Calculated properties

| Crystal | Space group | System | Method | Remark | Electron effective mass m* [m0] | experimental value |
|---|---|---|---|---|---|---|
| Cd4SSe2Te | Pm, No. 6 | +2% (001) biaxial strain, out-of-plane dimension fixed | DFT (r2SCAN) | - | 0.10 | - |
| CaMg2Bi2 | P-3m1, No. 164 | - | PBEsol+D3(BJ)-ATM | - | 0.28 | - |
| Ta2NbSbO10 | Pmm2, No. 25 | - | DFT (PBE) | - | 0.59 | - |
| Ge5Si9 | R3m | - | GFN1-xTB (tight binding) | doubtful: the gap is so narrow that the bands may be inverted | 0.29 | - |
| Sn3GeSi2N8 | Pm, No. 6 | +1.5% isotropic strain within the (100) plane | DFT (PBE) | - | 0.22 | - |
| ordered Ga0.5Al0.5N | P3m1, No. 156 | +1% (0001) biaxial strain, out-of-plane dimension fixed | DFT (PBEsol) | - | 0.22 | - |
| Sr2AlNbO6 | P4/mmm, No. 123 | -0.75% uniaxial strain parallel to [100] | DFT (PBEsol) | doubtful | 0.39 | - |
| K2VNbO6 | Pm | - | DFT (PBEsol) | doubtful | 0.60 | - |
| GaAl3As3Sb | Imm2, No. 44 | - | DFT (PBE) | doubtful: the gap is so narrow that the bands may be inverted | 0.09 | - |
| PbIn2ZrO6 | R32, No. 155 | - | DFT (r2SCAN) | - | 0.86 | - |
| PbSc4Te7 | P-3m1, No. 164 | - | DFT (r2SCAN) | - | 0.78 | - |
| PbHfTa2Se8 | Cm, No. 8 | - | DFT (PBE) | - | 0.37 | - |
| ScIn2AlO6 | Cm, No. 8 | +2% isotropic strain within the (010) plane | DFT-LDA | - | 0.32 | - |
| Li2VNbO6 | Fm-3m, No. 225 | - | WC | doubtful | 0.38 | - |
| ordered CsBr0.5I0.5 | P4/mmm, No. 123 | - | BLYP | - | 0.37 | - |
| Pb2F3Cl | R3m, No. 160 | - | DFT (r2SCAN) | - | 0.85 | - |
| SnC | R3m, No. 160 | - | DFT (r2SCAN) | - | 0.08 | - |
| MgZnSi2N4 | Pc | at 10 GPa | DFT (PBEsol) | - | 0.37 | - |
| ordered GaP0.6As0.4 | R3m, No. 160 | - | DFT (PBEsol) | - | 0.12 | - |
| Bi2BrICl4 | - | nanosheet, both in-plane lattice constants changed by +0.5% | DFT (PBE) | - | 0.69 | - |
| RbZn2BO3H2 | R32 | on the lattice of RbZn2BO3F2 | DFT (r2SCAN) | - | 0.67 | - |
| K4ZnAs2 | R-3m, No. 166 | - | DFT (PBEsol) | - | 0.23 | - |
| SrCaGaNbO6 | I-4, No. 82 | - | DFT (r2SCAN) | doubtful | 1.89 | - |
| Nb2O5 | Pmm2, No. 25 | +1.5% isotropic strain within the (001) plane | DFT (PBE) | - | 0.58 | unstrained Nb2O5 (phase not stated): electron mass = 3 m_e (density-of-states) |